formula & symmetry & method & aggregate shear-wave velocity V$_{S}$ [km/s] & elastic Debye temperature θ$_{D}$ [K] \\
\hline
PdIn & C2/m, No. 12 & DFT-r2SCAN & 2.115 & 266.4 \\